When pyrrolidine adsorbed on bare Cu(111) (molecularly adsorbed at 1.14 per nm²) is calculated with rev-vdW-DF2, the shortest bond from adsorbate N to surface Cu is 2.14 Å.